Simulation summary

Task: estimate the HSEsol result for VNi2Ga (I4/mmm).
Answer: computed band gap 0.00 eV

Task: estimate the HSE06 hybrid DFT result for a (11-20) film of IrRhZn4Si2 (about 8 Å thick, with Pt for the outermost Ir).
Answer: computed band gap 0.00 eV

Q: What does HSE06 hybrid DFT give for Al3In2GaP4As2 (Cm)?
A: The computed band gap is 2.18 eV.

Task: estimate the HSE06+D3 result for ordered Al0.625In0.125Ga0.25Te0.5Se0.5 (Pm).
Answer: computed band gap 1.48 eV

Q: What does rMS-RPBEl give for the (100) surface of CdHg4Se2Te3 (I-4m2) (9.0 Å film)?
A: The computed band gap is 0.68 eV.

Q: What does HSE06 hybrid DFT give for MgCN2 (I-42d)?
A: The computed band gap is 5.40 eV.

Task: estimate the HSE06 hybrid DFT result for the Sc4HfN4 (10-11) surface (R-3m) (film thickness 5.5 Å).
Answer: computed band gap 0.00 eV

Task: estimate the HISS result for Pd7SnGe2 (I4/mmm).
Answer: computed band gap 0.00 eV

Task: estimate the HSE06 hybrid DFT result for a (110) film of CaNbRh2 (about 9 Å thick (on the ordered crystal's own axes), with Li for the outermost Ca).
Answer: computed band gap 0.00 eV

Q: What does HSE06 hybrid DFT give for the (110) surface of Pd4AgO8 (C2/m) (15.6 Å film)?
A: The computed band gap is 0.00 eV.

Task: estimate the r2SCAN meta-GGA result for ordered LaRuGe0.5Si0.5 (P4mm).
Answer: computed band gap 0.00 eV

Task: estimate the rVV10 result for Al5GaTe6 (Cm) (remark: doubtful: it relaxed to a cell whose proportions differ from the given one's by over 8%).
Answer: computed band gap 0.60 eV

Q: What does HSE06+D3(BJ) give for a sheet of Zr3VTe8 (R-3m) (2 layers)?
A: The computed band gap is 0.00 eV.

Q: What does HSE06 hybrid DFT give for SrGaBi (Pnma)?
A: The computed band gap is 0.00 eV.

Q: What does HSE06+D3(BJ) give for a 2D sheet of WReS4 (P-1) (2L)?
A: The computed band gap is 0.49 eV.

Q: What does GW (G0W0 from HSE06) give for Li9SbAs2 (Immm)?
A: The computed band gap is 1.66 eV.